Calculated properties

* 2H-carborundum, initial structure: wurtzite: PET-OMat-S (machine-learned potential) energy per atom referenced to the P3m1 structure 7.25 meV per atom